First-principles data

BeCd6S7 (space group R3)
functional: r²SCAN
hole mass (harmonic mean over directions): 0.406 m_e
shear modulus (Hill average): 21.03 GPa
Young's modulus (Hill average): 56.92 GPa
elastic constant C11: 97.95 GPa
elastic constant C12: 49.88 GPa

C6H6BrN (space group P21/m), 6 GPa
functional: LDA
remark: doubtful
hole mass (harmonic mean over directions): 2.551 m_e

LiLa2FeO6 (space group R-3), -3% isotropic strain within the (11-20) plane
functional: HSE06
remark: not the ground state
hole mass (harmonic mean over directions): 1.244 m_e
largest spin moment on one atom: 2.660 μB
energy relative to the unstrained cell: 17.86 meV/atom
mean in-plane stress, positive in tension: -9.069 GPa

Na3P (space group Pm-3m)
functional: WC
hole mass (harmonic mean over directions): 1.424 m_e
shear modulus (Hill average): 6.51 GPa
Young's modulus (Hill average): 16.89 GPa
elastic constant C11: 39.99 GPa
elastic constant C12: 0.87 GPa

Li2CdSTe (space group P3m1), +4.5% isotropic strain within the (0001) plane
functional: WC
hole mass (harmonic mean over directions): 0.343 m_e
energy relative to the unstrained cell: 18.11 meV/atom
mean in-plane stress, positive in tension: 2.861 GPa

BaLa2Nb2O9 (space group I4/mmm), +1% strain applied along the [100] axis
functional: r²SCAN
remark: doubtful
hole mass (harmonic mean over directions): 1.829 m_e

C4H5BrClN3 (space group P-1), 1 GPa
functional: LDA
remark: doubtful
hole mass (harmonic mean over directions): 1.413 m_e

C10H20MgO12 (space group P-1)
functional: HSE06+D3(BJ)
remark: doubtful
hole mass (harmonic mean over directions): 4.297 m_e

Na2MgSiS4 (space group I-42m), using the Na2MgGeS4 cell parameters
functional: TASK
hole mass (harmonic mean over directions): 1.036 m_e

ordered Mg0.4Hg0.6S (space group I-4m2)
functional: PBEsol+D3(BJ)
remark: doubtful: it relaxed to a cell whose proportions differ from the given one's by over 8%
hole mass (harmonic mean over directions): 0.509 m_e

KNaPH (space group P3m1), +1.5% strain applied along the [11-20] axis
functional: PBEsol
hole mass (harmonic mean over directions): 1.022 m_e
energy relative to the unstrained cell: 0.451 meV/atom
uniaxial stress, positive in tension: 0.583 GPa

Ba3Hf2S7 (space group I4/mmm)
functional: MS1
hole mass (harmonic mean over directions): 0.835 m_e

CdAl2O4 (space group R3m)
functional: PBEsol
hole mass (harmonic mean over directions): 4.658 m_e

kyanite (Al2SiO5), -0.8% strain applied along the [100] axis
functional: r²SCAN+D4
hole mass (harmonic mean over directions): 2.445 m_e

LaF3 (space group P63/mmc)
functional: BEEF-vdW
hole mass (harmonic mean over directions): 1.399 m_e

Cd2HgZnS4 (space group Pm), -1.5% isotropic strain within the (001) plane
functional: PBEsol
hole mass (harmonic mean over directions): 0.264 m_e
energy relative to the unstrained cell: 3.167 meV/atom
mean in-plane stress, positive in tension: -1.338 GPa

ordered Si0.5Ge2.5N4 (space group Pm), shear strain of +1.8% between the [001] and [010] directions
functional: mBJ
remark: doubtful
hole mass (harmonic mean over directions): 4.445 m_e

Mg6TiSe8 (space group Fm-3m)
functional: PBEsol
hole mass (harmonic mean over directions): 0.423 m_e
median energy of the optical transitions: 4.402 eV
shear modulus (Hill average): 35.13 GPa
Young's modulus (Hill average): 87.30 GPa
elastic constant C11: 108.8 GPa

Si2H2Cl4 (space group P21/c)
functional: rVV10
remark: doubtful
hole mass (harmonic mean over directions): 2.567 m_e

SbS2 (space group C2/m), +3% biaxial strain parallel to (001), zero out-of-plane strain
functional: rev-vdW-DF2
hole mass (harmonic mean over directions): 0.337 m_e
energy relative to the unstrained cell: 14.62 meV/atom
mean in-plane stress, positive in tension: 3.166 GPa

LaScAl2O6 (space group Imm2), -0.8% isotropic strain within the (001) plane
functional: PBEsol
hole mass (harmonic mean over directions): 1.056 m_e
energy relative to the unstrained cell: 1.734 meV/atom
mean in-plane stress, positive in tension: -3.107 GPa

La2AlLuO6 (space group Pm), +2% strain applied along the [001] axis
functional: r²SCAN
remark: doubtful
hole mass (harmonic mean over directions): 2.966 m_e

C4H10 (space group P21/c)
functional: r²SCAN+D3(BJ)
remark: doubtful
hole mass (harmonic mean over directions): 3.319 m_e

LiCaBN2 (space group I-4m2)
functional: PBEsol
remark: doubtful
hole mass (harmonic mean over directions): 3.174 m_e

PtZr3S6Se2 (space group R-3m)
functional: r²SCAN
hole mass (harmonic mean over directions): 0.540 m_e
shear modulus (Hill average): 24.97 GPa
Young's modulus (Hill average): 62.80 GPa
elastic constant C11: 82.28 GPa
elastic constant C12: 25.33 GPa

Al3Se2S (space group P3m1)
functional: r²SCAN+D3(BJ)
hole mass (harmonic mean over directions): 0.565 m_e
shear modulus (Hill average): 19.55 GPa
Young's modulus (Hill average): 48.80 GPa
elastic constant C11: 108.1 GPa
elastic constant C12: 28.97 GPa

Ag3AsS4 (space group Pmn21), 1.5 GPa
functional: r²SCAN
hole mass (harmonic mean over directions): 1.372 m_e

rocksaline MgWN2, +1% isotropic strain within the (0001) plane
functional: MN12-L
hole mass (harmonic mean over directions): 0.361 m_e

RbCuSi2 (space group P42/mmc)
functional: PBEsol
remark: doubtful: it relaxed to a cell whose proportions differ from the given one's by over 8%
hole mass (harmonic mean over directions): 0.206 m_e

C2N2Te3 (space group Pnma), +2.4% biaxial strain in the (100) plane
functional: rVV10
remark: doubtful
hole mass (harmonic mean over directions): 1.436 m_e

K2PdSe2 (space group Cmc21), using the K2PdS2 cell parameters
functional: r²SCAN
remark: doubtful
hole mass (harmonic mean over directions): 2.517 m_e

CaIn2GeCl6 (space group R3)
functional: PBEsol
hole mass (harmonic mean over directions): 2.329 m_e